Calculated properties

[r2SCAN + T-matrix and Boltzmann transport] alpha-Ga2O3 in R-3c, vacancy on Ga's site, charge -3, no free-carrier scattering, 1e20 defects/cm³ (remark: this method missed its lab check on dopants that give free carriers; the defect's scattering is probably a little low; the change in the bonds probably reaches beyond the atoms calculated; a lower structure may have been missed; this charge state may not be the stable one): lattice thermal conductivity at 300 K (perpendicular to c) = 12.9 W/(m K), lattice thermal conductivity at 300 K (along c) = 13.6 W/(m K)
[r2SCAN+rVV10] amorphous SiO₂ with 4.1 OH groups/nm², surface O atom (bonded to Si, and to Hf of the adsorbate; accepting an H bond from O; 0.6 Å below the adsorbate-free surface's top heavy atom) beside the adsorbed product of the step O-H* + O-Hf(NEtMe)3* → (O)2Hf(NEtMe)2* + HNEtMe (earlier: Hf(NEtMe)4 binds at O-H and loses NEtMe as HNEtMe), θ = 0.69 nm⁻² (remark: one small patch, and a learned potential made the glass; the surface is metastable, as it has a lower form; the product may have lower forms): bond length O-Si = 1.61 Å, bond length O-Hf (to the adsorbate) = 2.03 Å, hydrogen-bond length from H to its acceptor (accepted from O) = 2.01 Å
[HSE06-D3(BJ)//r2SCAN+rVV10] amorphous InGaZnO₄ with 6.9 OH/nm², reaction O-H* + MoO2Cl2 → O-MoOCl2(OH)*, 1.16 nm² surface unit cell (remark: r2SCAN+rVV10 missed its lab check on barriers; a lower path may exist; one patch of a glass that a learned potential made; the adsorbed molecule has a nearly broken bond; the slab has a lower form): activation barrier (from the adsorbed state) = 0.83 eV
[CCSD(T)//ωB97X-D3(BJ)] O-atom loss on electron ionization of gaseous CH₂FO (products: CH₂F⁺ + O + 2 e⁻), parent molecule: fluoromethoxy radical (remark: not checked against measurements): thermochemical threshold energy at 0 K = 13.27 eV